Crystal	Space group	Case	Method	Remark	Result
Ag₂MgGeTe₄(110) surface	I4̄2m, No. 121	terminated by MgGeTe₂ over Te, from the bulk band edges	r2SCAN+rVV10	-	electron affinity 4.84 eV
C40 chromium disilicide	P6₂22, No. 180	neutral vacant Si site (Va_Si), in the silicon-rich limit	r2SCAN	-	E_f 1.29 eV
MgSnN₂ (magnesium tin nitride)	I4̄2d, No. 122	N self-interstitial (Nᵢ)	HSE06	-	transition level ε(+/2+) measured from the VBM 0.56 eV; transition level ε(+/2+) measured down from the CBM 1.62 eV; transition level ε(0/+) measured from the VBM 1.83 eV; transition level ε(0/+) measured down from the CBM 0.35 eV
ordered Cd₀.₈Zn₀.₂Se(112̄0) surface	R3m, No. 160	terminated by Cd₄ZnSe₅ over Cd₄ZnSe₅	r2SCAN+rVV10	-	outward shift δz of outer Zn atoms with respect to mid-slab -0.81 Å
YAg2Zn3	P6/mmm	(0001) surface, ending in 3 Zn over YAg2	r2SCAN	-	vacuum work function 4.68 eV
6H-zinc(II) selenide(213̄0) surface	-	terminated by ZnSe over ZnSe	r2SCAN	-	outward shift δz of outer Se atoms with respect to mid-slab 0.20 Å
NdNiB₅O₁₀(010) surface	P2₁/c, No. 14	terminated by half a plane of O over 2 B (out of NiB₂O₂), O, BO (out of BO₂), O (out of BO₂), NiO₂ (out of NiB₂O₂), O, half a plane of O, NdB₂, O, O, O, O, NdB₂, 2 O, O, NiB₂O₂, O, BO₂ and BO₂, from the bulk band edges	HSE06	4f levels left out	ionisation energy 8.05 eV
4H-silicon carbide	-	substitutional B impurity at the Si site next to a substitutional P impurity at the Si site (B_Si–P_Si)	r2SCAN	-	pair binding energy ((B_Si–P_Si)[0] formed from B_Si[-] + P_Si[+], > 0 is attractive) 0.50 eV